DFT results

## β-Si3N4(0001) bearing 6.0 NH2 and 6.0 NH per nm², following the adsorption of 0.7 HF per nm², removal of one surface atom as NH3(g), A = 1.50 nm² per surface cell
r2SCAN+rVV10 results
remark: not checked against measurements; an upper bound
ΔE_removal at the most favorable site found, with any ligands drawn from the surface: 0.26 eV

## HfSSe-on-HfS2 bilayer, with the HfSSe layer ordered Se-Hf-S upward, going from AbC AcB to AbC BaC stacking by sliding, atomic planes listed from the bottom, A/B/C for anions, layers strained to share one in-plane unit cell
LDA results
remark: not checked against measurements; the LDA lacks long-range dispersion
E_bind in the AbC AcB configuration: 11.30 meV/Å^2

## Ga atom dissolved interstitially in amorphous La2O3, q = +3 e, averaged over the simulation cells
HSE06 on r2SCAN geometries results
remark: not checked against measurements; a learned potential made the glass
barrier to diffuse 10 Å from its lowest-energy site: 3.36 eV

## pristine Si0.5Ge0.5(100) with buckled dimers in a p(2×2) arrangement, C atom (in C2H6N; bonded to 3 H and N; one of 2 alike) of reacted HfCp(NMe2)3 (split into C9H17HfN2 (on Ge) and C2H6N (on Si)), at a coverage of 0.82/nm²
PBEsol ΔSCF on r2SCAN+rVV10 geometries results
remark: its lab check passed, but had no case like this; one random arrangement of the alloy; other products may be lower
C 1s core-level binding energy (CLBE, from the surface's pre-adsorption vacuum level, aligned to one measured peak): 290.18 eV

## NiSi (nickel monosilicide) in Pnma, I at a vacancy trap on the Si sublattice, I neighbouring 6 Ni and 3 Si, vacancy creation included, I from HI precursor giving off H2, Si removed to its elemental phase
r2SCAN+rVV10 on rescaled r2SCAN geometries results
remark: not checked against measurements
solution energy without ZPE correction: 4.05 eV
solution energy including r2SCAN zero-point energy: 4.07 eV

## the reaction CHNH2* → NH2* + CH* on Si-terminated Mo5Si3(110)
r2SCAN+rVV10//rev-vdW-DF2 results
remark: the same calculation in rev-vdW-DF2 missed its lab check
activation energy from the adsorbed reactant: 0.86 eV

## beta-gallia, selenium substitutional on oxygen, O site with Ga coordination number 4 and average bond distance 2.01 Å, supercell moment 0 μB for charge +4, 1 μB for charge +3, metastable atomic arrangement for charge +3
HSE results
remark: it has rearranged away from the named sites; one charge is never the lowest (negative U); an unsure charge correction
configuration-coordinate difference ΔQ between the q = +4 and q = +3 equilibrium geometries: 3.88 amu^½ Å
peak atomic displacement for the +4/+3 charge-state pair: 0.35 Å

## near-interface V_O, a-Al2O3 on bixbyite In2O3(001), 0.0 Å from interface 2 in a-Al2O3, coordinated by 2 Al and 2 In
HSE results
remark: one site in one model; the defect moves or rebonds away from this site
spin-only total magnetic moment of the supercell, charge state 0: 0.00 μB
shortest distance between neighboring atoms across the vacancy, Al-In, charge state 0: 2.75 Å